We ran GGA-PBEsol on the band of the rock of SiH3 bonded to Si (2 modes per cell) at the reacting site after the step Si2H6(g) → Si2H5* + H* (at the two atoms of one dimer (bare Si and bare Si)) on clean Si0.5Ge0.5(001) (2 × 1) (2.5 nm² surface cell) (remark: not checked against measurements; the product may have lower forms; rough, from few k-points) and found that its integrated IR absorption intensity per cell, summed over both in-plane polarisations is 130 km/mol.
When the band of the rock of CH3 bonded to N (the 2nd highest in wavenumber of 3 such; 3 modes per cell) at the reacting site after the step Mg-O-H* + Hf(NMe2)4 → Mg-O-Hf(NMe2)3* + HNMe2 (earlier: MgCp2 binds at O-H and loses Cp as CpH, then H2O replaces the grafted group's Cp with OH, releasing CpH) on α-cristobalite SiO2(101) surface with 4.9 single silanol groups per nm² (1.6 nm² surface cell) is calculated with rev-vdW-DF2 (remark: not checked against measurements; the product may have lower forms), the IR intensity per cell with the field normal to the surface is 3.1 km/mol.